DFT results

## α-quartz O$_2$Si [P3$_1$21], -3% biaxial strain in (0001), no Poisson relaxation
MS2 results
elastic strain energy: 8.094 meV/atom
mean in-plane stress (negative in compression): -2.991 GPa